formula  case  method  remark  result
gaseous Ir(Me-amd)(C2H4)  name: (N,N'-dimethylacetamidinato)(ethylene)iridium  G0W0@ωB97X-D3(BJ)//ωB97X-D3(BJ)  not checked against measurements  binding energy of occupied level 13 (counted from the highest, with levels of like energy grouped) 14.5 eV; binding energy of occupied level 14 (counted from the highest, with levels of like energy grouped) 14.9 eV; binding energy of occupied level 15 (counted from the highest, with levels of like energy grouped) 15.2 eV; binding energy of occupied level 16 (counted from the highest, with levels of like energy grouped) 15.8 eV; binding energy of occupied level 17 (counted from the highest, with levels of like energy grouped) 16.5 eV; binding energy of occupied level 18 (counted from the highest, with levels of like energy grouped) 17.5 eV
gaseous TaF5(NHMe2)  name: (dimethylamine)pentafluorotantalum  G0W0@ωB97X-D3(BJ)//ωB97X-D3(BJ)  not checked against measurements  binding energy of occupied level 13 (counted from the highest, with levels of like energy grouped) 17.0 eV; binding energy of occupied level 14 (counted from the highest, with levels of like energy grouped) 17.6 eV; binding energy of occupied level 15 (counted from the highest, with levels of like energy grouped) 18.5 eV; binding energy of occupied level 16 (counted from the highest, with levels of like energy grouped) 22.6 eV; binding energy of occupied level 17 (counted from the highest, with levels of like energy grouped) 24.3 eV; binding energy of occupied level 18 (counted from the highest, with levels of like energy grouped) 30.1 eV
gaseous GeH2(tBu)  name: (tert-butyl)dihydridogermanium  G0W0@ωB97X-D3(BJ)//ωB97X-D3(BJ)  not checked against measurements  binding energy of occupied level 13 (counted from the highest, with levels of like energy grouped) 18.6 eV; binding energy of occupied level 14 (counted from the highest, with levels of like energy grouped) 18.9 eV; binding energy of occupied level 15 (counted from the highest, with levels of like energy grouped) 22.4 eV; binding energy of occupied level 16 (counted from the highest, with levels of like energy grouped) 25.4 eV
gaseous Ru(PhEt)  name: (ethylbenzene)ruthenium  G0W0@ωB97X-D3(BJ)//ωB97X-D3(BJ)  not checked against measurements  binding energy of occupied level 13 (counted from the highest, with levels of like energy grouped) 12.6 eV; binding energy of occupied level 14 (counted from the highest, with levels of like energy grouped) 13.1 eV; binding energy of occupied level 15 (counted from the highest, with levels of like energy grouped) 13.6 eV; binding energy of occupied level 16 (counted from the highest, with levels of like energy grouped) 14.3 eV; binding energy of occupied level 17 (counted from the highest, with levels of like energy grouped) 14.7 eV; binding energy of occupied level 18 (counted from the highest, with levels of like energy grouped) 14.9 eV
gaseous Si(iPr)Cl3  name: trichloro(isopropyl)silane  G0W0@ωB97X-D3(BJ)//ωB97X-D3(BJ)  -  binding energy of occupied level 13 (counted from the highest, with levels of like energy grouped) 17.5 eV
gaseous CrCpF  name: (cyclopentadienyl)fluorochromium  G0W0@ωB97X-D3(BJ)//ωB97X-D3(BJ)  not checked against measurements  binding energy of occupied level 13 (counted from the highest, with levels of like energy grouped) 18.0 eV; binding energy of occupied level 14 (counted from the highest, with levels of like energy grouped) 18.5 eV; binding energy of occupied level 15 (counted from the highest, with levels of like energy grouped) 23.0 eV; binding energy of occupied level 16 (counted from the highest, with levels of like energy grouped) 27.4 eV; binding energy of occupied level 17 (counted from the highest, with levels of like energy grouped) 33.7 eV
gaseous Nb(SH)4  name: tetrakis(sulfanyl)niobium  G0W0@ωB97X-D3(BJ)//ωB97X-D3(BJ)  not checked against measurements  binding energy of occupied level 13 (counted from the highest, with levels of like energy grouped) 22.4 eV
gaseous RuCp(SiH3)(CO)2  name: dicarbonyl(cyclopentadienyl)(silyl)ruthenium  G0W0@ωB97X-D3(BJ)//ωB97X-D3(BJ)  not checked against measurements  binding energy of occupied level 13 (counted from the highest, with levels of like energy grouped) 15.4 eV; binding energy of occupied level 14 (counted from the highest, with levels of like energy grouped) 15.7 eV; binding energy of occupied level 15 (counted from the highest, with levels of like energy grouped) 17.2 eV; binding energy of occupied level 16 (counted from the highest, with levels of like energy grouped) 18.3 eV; binding energy of occupied level 17 (counted from the highest, with levels of like energy grouped) 18.5 eV; binding energy of occupied level 18 (counted from the highest, with levels of like energy grouped) 18.8 eV
gaseous MoMeF4  name: tetrafluoro(methyl)molybdenum  G0W0@ωB97X-D3(BJ)//ωB97X-D3(BJ)  not checked against measurements  binding energy of occupied level 13 (counted from the highest, with levels of like energy grouped) 16.8 eV; binding energy of occupied level 14 (counted from the highest, with levels of like energy grouped) 16.8 eV; binding energy of occupied level 15 (counted from the highest, with levels of like energy grouped) 17.3 eV; binding energy of occupied level 16 (counted from the highest, with levels of like energy grouped) 18.1 eV; binding energy of occupied level 17 (counted from the highest, with levels of like energy grouped) 23.4 eV; binding energy of occupied level 18 (counted from the highest, with levels of like energy grouped) 35.2 eV
gaseous Y(vinyl)Cl2  name: dichloro(vinyl)yttrium  G0W0@ωB97X-D3(BJ)//ωB97X-D3(BJ)  not checked against measurements  binding energy of occupied level 13 (counted from the highest, with levels of like energy grouped) 33.4 eV
gaseous Si(OMe)2(OiPr)  name: isopropoxodimethoxosilicon  G0W0@ωB97X-D3(BJ)//ωB97X-D3(BJ)  not checked against measurements  binding energy of occupied level 13 (counted from the highest, with levels of like energy grouped) 14.8 eV; binding energy of occupied level 14 (counted from the highest, with levels of like energy grouped) 15.2 eV; binding energy of occupied level 15 (counted from the highest, with levels of like energy grouped) 15.5 eV; binding energy of occupied level 16 (counted from the highest, with levels of like energy grouped) 15.7 eV; binding energy of occupied level 17 (counted from the highest, with levels of like energy grouped) 16.4 eV; binding energy of occupied level 18 (counted from the highest, with levels of like energy grouped) 16.8 eV
gaseous Mo(CO)5(CNMe)  name: pentacarbonyl(methyl isocyanide)molybdenum  G0W0@ωB97X-D3(BJ)//ωB97X-D3(BJ)  not checked against measurements  binding energy of occupied level 13 (counted from the highest, with levels of like energy grouped) 18.8 eV; binding energy of occupied level 14 (counted from the highest, with levels of like energy grouped) 18.9 eV; binding energy of occupied level 15 (counted from the highest, with levels of like energy grouped) 25.4 eV; binding energy of occupied level 16 (counted from the highest, with levels of like energy grouped) 30.2 eV; binding energy of occupied level 17 (counted from the highest, with levels of like energy grouped) 34.1 eV
gaseous Ru(cod)  name: (1,5-cyclooctadiene)ruthenium  G0W0@ωB97X-D3(BJ)//ωB97X-D3(BJ)  not checked against measurements  binding energy of occupied level 13 (counted from the highest, with levels of like energy grouped) 14.7 eV; binding energy of occupied level 14 (counted from the highest, with levels of like energy grouped) 15.2 eV; binding energy of occupied level 15 (counted from the highest, with levels of like energy grouped) 16.1 eV; binding energy of occupied level 16 (counted from the highest, with levels of like energy grouped) 16.7 eV; binding energy of occupied level 17 (counted from the highest, with levels of like energy grouped) 17.7 eV; binding energy of occupied level 18 (counted from the highest, with levels of like energy grouped) 19.0 eV
gaseous SO2F  name: fluorodioxosulfur  G0W0@ωB97X-D3(BJ)//ωB97X-D3(BJ)  not checked against measurements  binding energy of occupied level 13 (counted from the highest, with levels of like energy grouped) 22.4 eV; binding energy of occupied level 14 (counted from the highest, with levels of like energy grouped) 23.0 eV; binding energy of occupied level 15 (counted from the highest, with levels of like energy grouped) 33.0 eV; binding energy of occupied level 16 (counted from the highest, with levels of like energy grouped) 35.2 eV; binding energy of occupied level 17 (counted from the highest, with levels of like energy grouped) 39.9 eV